When OH⁻-induced Si–Si bond breaking in water at a SiF-Si vertex of the H-passivated Si10 cage mimicking Si(111) (1 M etchant, 3 more waters treated explicitly, associative channel) is calculated with ωB97M-V/SMD//B3LYP-D4 (remark: this method missed its lab check; the change with temperature is unreliable), the maximum Gibbs energy rise from the reactants or any minimum to a later transition state at 80 °C is 59.8 kJ mol⁻¹ and the log10(k_Eyring/s⁻¹) per bond at 80 °C with 1 mol/L etchant is 4.0.